Simulation summary

HSE06 hybrid DFT run on LaPdSb2 in P4/nmm, (100) surface, 6.7 Å slab finished: work function = 3.97 eV
r2SCAN meta-GGA run on TaIr2Ga, (100) film, about 8 Å thick ({110} on the underlying tetragonal axes) finished: work function = 4.97 eV
HISS run on Ni4Cu3Zn in I4/mmm, (100) surface, 9.9 Å slab (remark: doubtful: the cells may be in different spin or electronic states, so their differences needn't come from the stated change) finished: work function = 4.85 eV
AM05 run on PdNiSn2 in P-3m1, (10-10) surface, 6.9 Å slab finished: work function = 4.03 eV
GGA-PBEsol run on Zr3Ag5 in P4/mmm, (110) surface, 11.8 Å film finished: work function = 4.27 eV
SOGGA run on BaMgCu2 in P6_3/mmc, (10-10) surface, 7.8 Å slab finished: work function = 2.95 eV
r2SCAN+rVV10 run on TaMn4Al3 in P4/mmm, (110) surface, 4.2 Å slab finished: work function = 4.59 eV
HSE06 hybrid DFT run on Hf2NbVN4 in Cm, (010) surface, 6.2 Å slab finished: work function = 3.41 eV
GGA-PBEsol run on Rh2Co4Pt in R3m, (11-20) surface, 3.9 Å slab finished: work function = 4.67 eV
r2SCAN meta-GGA run on CoCu2Al2 in I4mm, (110) surface, 4.2 Å film finished: work function = 4.63 eV
GGA-PBEsol run on Ti4CuZn, (110) film, about 10 Å thick, with Au for the outermost Cu (remark: doubtful: the cells may be in different spin or electronic states, so their differences needn't come from the stated change) finished: work function = 4.13 eV
EV93 run on AgCuGa4 in P4/mmm, (101) surface, 3.4 Å slab finished: work function = 3.73 eV
r2SCAN meta-GGA run on Zr3S2Se4, Bi_Se defect (site 1 of 2) in a sheet, 1-in-12 replacement (remark: doubtful) finished: work function = 5.48 eV
r2SCAN+D3(BJ) run on Ti5In in Amm2, (010) surface, 4.4 Å slab finished: work function = 3.40 eV
GGA-PBEsol run on Pt4CuSn in C2/m, (100) surface, 8.8 Å slab finished: work function = 5.17 eV
r2SCAN meta-GGA run on Nb4Ru in C2/m, (001) surface, 8.5 Å slab finished: work function = 3.69 eV
r2SCAN+SOC run on TiTa2Ru4Al in P4/mmm, (110) surface, 6.6 Å slab finished: work function = 4.73 eV
r2SCAN meta-GGA run on Y3NiGa3Sn2 in P-62m, (10-10) surface, 12.4 Å slab finished: work function = 3.45 eV
GGA-PBEsol run on IrRh3 in Pmmm, (110) surface, 6.6 Å film finished: work function = 5.27 eV
HSE06 hybrid DFT run on PdAgSn2 in P-3m1, (11-20) surface, 10.4 Å slab finished: work function = 4.45 eV
HSE06 hybrid DFT run on Pt3Ni5 in P4/mmm, (110) surface, 7.5 Å slab (remark: doubtful) finished: work function = 4.75 eV
HSE06 hybrid DFT run on ruthenium monoboride, (11-20) thin film, thickness ≈ 7 Å, Os substituted for the outermost Ru finished: work function = 4.59 eV
HSE06 hybrid DFT run on Ta7Nb in I4/mmm, (100) surface, 11.6 Å slab finished: work function = 4.93 eV
r2SCAN meta-GGA run on Rh4PdAl5 in P4/mmm, (110) surface, 6.3 Å film finished: work function = 4.81 eV